Computed values

amorphous SiO$_2$ surface with OH at an areal density of 4.1 nm⁻², C atom (in C3H8HfN; bonded to 2 H, N and C) of the adsorbed product of the step O-H* + (O)2Hf(NEtMe)2* → (O)3Hf(NEtMe)* + HNEtMe (earlier: Hf(NEtMe)4 binds at O-H and loses NEtMe as HNEtMe, then the grafted group loses NEtMe as HNEtMe to another O-H), θ = 0.69 nm⁻² / PBEsol ΔSCF on r2SCAN+rVV10 geometries (remark: not checked against measurements; one small patch, and a learned potential made the glass; the surface is metastable, as it has a lower form; the product may have lower forms) / core-level C 1s binding-energy shift (relative to C bonded to 2 H, N and C in gaseous Hf(NEtMe)4) 0.50 eV
pristine Mo(110), C atom (in C10H14CuO4; bonded to 3 H and C, and to Mo of the surface) of the adsorbed product of the step Cu(acac)2 → Cu(acac)* + acac*, θ = 0.89 nm⁻² / PBEsol ΔSCF on r2SCAN+rVV10 geometries (remark: not checked against measurements; the product may have lower forms) / core-level C 1s binding-energy shift (relative to C bonded to 4 H in gaseous CH4, after adding the adsorbate-free surface's work function) -1.06 eV
pristine α-Al$_2$O$_3$(0001), C atom (bonded to N and 2 C; C-N 1.36 Å, C-C 1.40 to 1.41 Å) of intact adsorbed benzotriazole, θ = 0.73 nm⁻² / HSE06 ΔSCF on r2SCAN+rVV10 geometries (remark: not checked against measurements) / core-level C 1s binding-energy shift (relative to C bonded to N and 2 C in gaseous benzotriazole, 1.38, 1.40 and 1.41 Å from its heavy neighbours) -0.24 eV
pristine W(110), C atom (in C4H10Ga; bonded to 2 H, C and Ga, and to W of the surface) of reacted GaEt3 (split into C4H10Ga (on W) and C2H5 (on W)), θ = 0.88 nm⁻² / PBEsol ΔSCF on r2SCAN+rVV10 geometries (remark: not checked against measurements; other products may be lower) / core-level C 1s binding-energy shift (relative to C bonded to 2 H, C and Ga in gaseous GaEt3, after adding the adsorbate-free surface's work function) -0.93 eV
HfZrO4 [Pc], C on O's site next to C on O's site, polar orthorhombic phase, Hf and Zr in alternate (001) planes, charge 0, on the O site with 2 Hf at 2.12 to 2.24 Å and 2 Zr at 2.15 to 2.26 Å and the O site with 2 Hf at 2.13 to 2.25 Å and 2 Zr at 2.13 to 2.26 Å, atom: C with 1 C at 1.36 Å, 2 Zr at 2.18 to 2.21 Å and 2 Hf at 2.32 to 2.58 Å, part of the defect / r2SCAN ΔSCF (remark: such values missed their lab check) / core-level C 1s binding-energy shift (relative to C on O's site at charge -2) 2.54 eV / initial-state part of the C 1s shift (relative to C on O's site at charge -2) 2.29 eV / final-state (screening) part of the C 1s shift (relative to C on O's site at charge -2) 0.25 eV
Ru(0001)-(2×2) with 0.25 ML of O in hcp sites, C atom (in C7H9; bonded to H and 2 C, and to Ru of the surface; C-C 1.43 to 1.45 Å, C-surface Ru 2.23 Å; one of 3 alike) of the adsorbed product of the step Ru(EtCp)2 → Ru(EtCp)* + EtCp*, θ = 0.99 nm⁻² / r2SCAN ΔSCF on r2SCAN+rVV10 geometries (remark: not checked against measurements; the product may have lower forms) / core-level C 1s binding-energy shift (relative to C bonded to H, 2 C and Ru in gaseous Ru(EtCp)2, 1.43, 1.43 and 2.18 Å from its heavy neighbours, after adding the adsorbate-free surface's work function) -0.46 eV / initial-state part of the C 1s shift (relative to C bonded to H, 2 C and Ru in gaseous Ru(EtCp)2, 1.43, 1.43 and 2.18 Å from its heavy neighbours, after adding the adsorbate-free surface's work function) 1.87 eV / final-state (screening) part of the C 1s shift (relative to C bonded to H, 2 C and Ru in gaseous Ru(EtCp)2, 1.43, 1.43 and 2.18 Å from its heavy neighbours, after adding the adsorbate-free surface's work function) -2.33 eV
beta-Si$_3$N$_4$, (O$_{\mathrm{N}}$ + C$_{\mathrm{N}}$) complex, charge 0, on the N site with 3 Si at 1.73 to 1.74 Å and the N site with 3 Si at 1.73 Å, atom: C with 3 Si at 1.71 to 1.76 Å, part of the defect / HSE06 ΔSCF on r2SCAN geometries (remark: such values missed their lab check) / core-level C 1s binding-energy shift (relative to C on Si's site at charge 0) -8.30 eV
clean amorphous InGaZnO$_4$ surface, C atom (bonded to 3 H and Si; one of 3 alike) of intact adsorbed SiMe3(NMe2), θ = 0.86 nm⁻² / HSE06 ΔSCF on r2SCAN+rVV10 geometries (remark: not checked against measurements; one small patch, and a learned potential made the glass) / core-level C 1s binding-energy shift (relative to C bonded to 3 H and Si in gaseous SiMe3(NMe2)) 0.37 eV
TiN(111), with a full layer of O in the places of the next N, and H on one O in three, C atom (bonded to 3 H and C; one of 3 alike) of intact adsorbed AlEt3, coverage 1.08 per nm² / r2SCAN ΔSCF on r2SCAN+rVV10 geometries (remark: not checked against measurements; an idealized termination; the hole is probably overscreened in this small cell) / core-level C 1s binding-energy shift (relative to C bonded to 3 H and C in gaseous AlEt3, after adding the adsorbate-free surface's work function) -2.30 eV / final-state (screening) part of the C 1s shift (relative to C bonded to 3 H and C in gaseous AlEt3, after adding the adsorbate-free surface's work function) -1.33 eV
SiO$_2$ on 4H-SiC(0001) and (000-1) (model 4), C atom (bonded to 1 C at 1.65 Å and 3 Si at 1.89 to 1.94 Å; 1.1 Å from the defect's centre; 1.3 Å into the 4H-SiC from the interface at the Si face (0001) of 4H-SiC) at a regular C-C bond with added H (charge +1; 0.2 Å into the 4H-SiC from the interface at the Si face (0001) of 4H-SiC) in a stack / r2SCAN ΔSCF on HSE06 geometries (remark: atoms' shifts narrowly missed their lab check; one small model of the interface; the passivant doesn't stay bonded at the defect) / core-level C 1s binding-energy shift (relative to the mean line inside the 4H-SiC without the defect) 1.37 eV
ZrO$_2$($\bar{1}$11) (monoclinic, clean surface), C atom (in C4F4; bonded to 2 F and C, and to O of the surface) of reacted hexafluorobutadiene (split into C4F4 (on O and Zr) and 2 × F (on Zr)), θ = 0.75 nm⁻² / HSE06 ΔSCF on r2SCAN+rVV10 geometries (remark: not checked against measurements; other products may be lower) / core-level C 1s binding-energy shift (relative to C bonded to 2 F and C in gaseous C4F6) 0.13 eV
bare Si(100), with buckled dimers (p(2×2)), C atom (bonded to 3 H and N; one of 6 alike) of intact adsorbed Al(NMe2)3, coverage 0.85 per nm² / HSE06 ΔSCF on r2SCAN+rVV10 geometries (remark: not checked against measurements) / core-level C 1s binding-energy shift (relative to C bonded to 3 H and N in gaseous Al(NMe2)3) -0.20 eV
fluorinated m-HfO$_2$($\bar{1}$11) at a coverage of 18.3 F atoms nm⁻², C atom (bonded to H and 2 C) of intact adsorbed hexafluoroacetylacetone (enol), θ = 0.76 nm⁻² / HSE06 ΔSCF on r2SCAN+rVV10 geometries (remark: not checked against measurements; the surface is metastable, as it has a lower form; a bond of the surface opens) / core-level C 1s binding-energy shift (relative to C bonded to H and 2 C in gaseous Hhfac) 0.00 eV
clean MgO(100) surface, C atom (bonded to 2 C and N) of intact adsorbed aniline, θ = 0.71 nm⁻² / PBEsol ΔSCF on r2SCAN+rVV10 geometries (remark: not checked against measurements) / core-level C 1s binding-energy shift (relative to C bonded to N and 2 C in gaseous aniline) -0.38 eV
hydroxylated β-Ga2O3(010), with 5.8 terminal OH and 5.8 bridging OH per nm², C atom (in C9H24HfN3; bonded to 3 H and C; one of 3 alike) of the adsorbed product of the step O-H* + Hf(NEtMe)4 → O-Hf(NEtMe)3* + HNEtMe, coverage 0.73 per nm² / HSE06 ΔSCF on r2SCAN+rVV10 geometries (remark: not checked against measurements; the product may have lower forms) / core-level C 1s binding-energy shift (relative to C bonded to 3 H and C in gaseous Hf(NEtMe)4) -0.78 eV
4H-SiC, (O$_{\mathrm{i}}$ + P$_{\mathrm{Si}}$) complex, 4H polytype, charge +1, on the Si site with 4 C at 1.88 to 1.89 Å and the C site with 4 Si at 1.88 to 1.90 Å, atom: C with 1 O at 1.40 Å, 1 P at 1.78 Å and 2 Si at 1.87 to 1.91 Å, 1.4 Å from the defect / PBEsol ΔSCF on r2SCAN geometries (remark: such values missed their lab check) / core-level C 1s binding-energy shift (relative to the same site in the perfect crystal) 2.11 eV / core-level C 1s binding-energy shift (relative to the mean over C's sites in the perfect crystal) 2.08 eV